Calculated properties

Formula & Space group & Case & Functional & Result \\
\hline
K3B2Ta2NbO12 & Amm2 & - & LDA & theoretical band gap 2.37 eV \\
Zr$_2$TiSSe$_5$ & Cm & P = 2 GPa & LDA & density of states within about 0.2 eV of the Fermi level 0.189 states/eV per atom \\